| Compound | System | Theory | Remark | Result |
|---|---|---|---|---|
| reaction PO2Cl(g) → POCl(g) + O(g) | - | PBE0-D3(BJ)//ωB97X-D3(BJ) | not checked against measurements | bond dissociation energy at 0 K 4.83 eV |
| amorphous InGaZnO4 | O atom (bonded to 2 In and 2 Ga; 3.23 Å from the defect) at an O vacancy (charge +2; the missing O was bonded to 2 In, 1 Ga and 1 Zn; nearest metals Ga at 2.2 Å, Zn at 2.4 Å, In at 2.4 Å, In at 3.0 Å and Zn at 3.4 Å) | r²SCAN | such values missed their lab check; a learned potential made the glass | quadrupole coupling C_Q of ¹⁷O 3.05 MHz; field-gradient asymmetry η 0.42 |
| shorted thin-film capacitor of wurtzite-structured AlN(0001) with O-terminated IrO2(101) as top and bottom electrodes | 8 cation planes thick, rutile IrO2 strained to fit the film, single domain, planes counted from the interface that the polarization points away from | r²SCAN+rVV10 | not checked against measurements; an electrode reconstructed; an interface reacted | out-of-plane polar cation-anion offset in cation plane 7 0.58 Å; out-of-plane polar cation-anion offset in cation plane 8 0.58 Å |
| wurtzite-type GaN with boron substituted on 6.25% of the cation sites | σ = 0, monodomain, single SQS configuration, Ga45B3N48 | r²SCAN+rVV10 | this method missed its lab check | piezoelectric constant d33 2.2 pm/V; piezoelectric constant d31 -1.2 pm/V; piezoelectric constant d15 -2.6 pm/V; piezoelectric constant d33,f of a clamped film (along c) 1.65 pm/V |
| gaseous RuCl(OH) | name: chloro(hydroxo)ruthenium | PBE0-D3(BJ)//ωB97X-D3(BJ) | not checked against measurements | vertical ionization energy 9.60 eV; adiabatic ionization energy 9.09 eV; vertical electron affinity 1.79 eV; adiabatic electron affinity 1.89 eV; anion vertical detachment energy 2.00 eV |
| gas-phase reaction SiH2(AsH3) → SiH2 + AsH3 | - | a collision-limit estimate on PBE0-D3(BJ) | not checked against measurements; a species has a lower, rearranged form | log10 of an upper bound on the high-pressure rate constant in s⁻¹ (200 °C) 5.8; log10 of an upper bound on the high-pressure rate constant in s⁻¹ (300 °C) 7.6; log10 of an upper bound on the high-pressure rate constant in s⁻¹ (400 °C) 8.9 |
| amorphous oxide with a metal composition of In:Ga:Zn = 1:3:6 | In atom (bonded to 5 O; 3.45 Å from the defect) at an O vacancy holding one H (charge +1; as H on metal; the missing O was bonded to 1 In, 1 Ga and 1 Zn; nearest metals Ga at 2.0 Å, Zn at 2.3 Å, In at 2.7 Å, Zn at 3.3 Å and Zn at 3.5 Å) | r²SCAN | such values missed their lab check, which had only other elements; a learned potential made the glass; includes a lasting rearrangement of the glass | quadrupole coupling C_Q of ¹¹⁵In 230 MHz; field-gradient asymmetry η 0.37 |
| dissociation of adsorbed CCN into C2* and N* on Al-terminated RuAl(100) | - | optB88-vdW//rev-vdW-DF2 | not checked against measurements | reaction energy (each species adsorbed separately) 0.38 eV |